Computed values

## RbPN2 in Fd-3m
GAM results
formation energy: -0.31 eV/atom

## TiRuNi2 in P4/mmm
OFR2 results
formation energy: -0.38 eV/atom

## Mg2Zn3STe4 in R3m
PET-MAD-S 1.6 (machine-learned potential) results
formation energy: -0.80 eV/atom

## VCuNi in P-6m2
PBEsol results
formation energy: 0.04 eV/atom

## LaNaS2 in R3m
r2SCAN results
formation energy: -2.08 eV/atom

## Cu2CdGeS2Se2 in Fmm2
r²SCAN+rVV10 results
remark: doubtful: it includes the strain energy of another functional's geometry
formation energy: -0.47 eV/atom

## CsLi2As in R-3m
MACE-MPA-0 (machine-learned potential) results
formation energy: -0.60 eV/atom

## Hf3ZrS8 in P2/m
r2SCAN results
formation energy: -1.73 eV/atom